{"compound": "KLaSn2O6", "space_group": "P4/mmm", "system": "+1.5% biaxial strain in the (110) plane, other dimensions held", "method": "HSE06@PBE", "theoretical bandgap [eV]": 3.12}
{"compound": "monoclinic Al5 As6 In1", "space_group": "#8", "method": "PW91", "remark": "doubtful: it includes the strain energy of another functional's geometry", "ΔH_f [eV atom⁻¹]": -0.47}
{"compound": "MgGa2O4", "space_group": "I4/mmm", "method": "r2SCAN", "D_calc [g/cc]": 5.170, "avg. NN distance r_NN [angstrom]": 1.806, "a-axis length [angstrom]": 3.792, "length of lattice vector c [angstrom]": 10.18, "average distance from the Ga site to its 9 nearest neighbors [angstrom]": 2.447, "measured": "MgGa2O4 (spinel, Fd-3m): density = 5.298 g/cm³ (X-ray density)"}
{"compound": "trigonal Al4 Ga1 In1 N6", "space_group": "#156", "system": "at 2.5 GPa", "method": "PBEsol", "a-axis length [angstrom]": 3.171, "length of lattice vector c [angstrom]": 15.50, "D_calc [g/cc]": 4.631, "avg. NN distance r_NN [angstrom]": 1.906, "shortest N nearest-neighbour distance [angstrom]": 1.866, "longest N bond length in the first coordination shell [angstrom]": 2.055}
{"compound": "orthorhombic ordered PbZr₀.₅Ti₀.₅O₃", "space_group": "#25", "method": "r2SCAN", "remark": "doubtful", "harmonic mean of the directional hole effective masses [mₑ]": 0.581}
{"compound": "trigonal Al2 In1 N3", "space_group": "#156", "system": "on the lattice of InGa2N3", "method": "LDA", "theoretical bandgap [eV]": 1.24}
{"compound": "monoclinic As1 Nb2 O10 Sb1", "space_group": "#6", "method": "r2SCAN", "a-axis length [angstrom]": 3.855, "b-axis length [angstrom]": 3.730, "length of lattice vector c [angstrom]": 12.63, "D_calc [g/cc]": 4.961, "avg. NN distance r_NN [angstrom]": 1.864, "∠(a, c) of the conventional cell [degrees]": 91.98}
{"compound": "monoclinic N3 Nb1 Ta5", "space_group": "#8", "method": "r2SCAN", "N(E) within ~0.2 eV of E_F [states/eV per atom]": 0.336}
{"compound": "monoclinic Ge1 Ni3 Pt1 Si3", "space_group": "#6", "system": "-1.2% uniaxial strain along [010]", "method": "PBEsol", "average volume per atom [Å3/atom]": 12.9}
{"compound": "tetragonal N8 Si1 Ti5", "space_group": "#82", "system": "+2% uniaxial strain along [100], other dimensions held", "method": "PBE", "avg. NN distance r_NN [angstrom]": 1.869, "shortest Si nearest-neighbour distance [angstrom]": 1.786, "longest Si bond length in the first coordination shell [angstrom]": 1.789}
{"compound": "monoclinic Cu1 Mg1 O2", "space_group": "#11", "method": "PBEsol", "theoretical bandgap [eV]": 0.00}
{"compound": "hexagonal As3 Sc4 V3", "space_group": "#186", "method": "PBE", "net magnetization [μB per atom]": 0.00}
{"compound": "I1 Tl1", "system": "freestanding sheet, +2% biaxial strain in its plane", "method": "r2SCAN", "electron affinity χ [eV]": 2.37}
{"compound": "alpha-Bi₂Se₃", "method": "GW (G0W0@PBEsol)", "theoretical bandgap [eV]": 0.41, "measured": "band gap = 0.27 eV (tetradymite, 298 K)"}
{"compound": "Be4ReGa", "space_group": "F-43m", "method": "MACE-MPA-0 (machine-learned potential)", "lowest zone-centre optic mode frequency (negative when imaginary) [cm-1]": 165.3}
{"compound": "trigonal La2 O9 Sc2 Y2", "space_group": "#156", "system": "on the lattice of La2Y2Lu2O9", "method": "PBE", "remark": "doubtful", "harmonic mean of the directional hole effective masses [mₑ]": 5.319}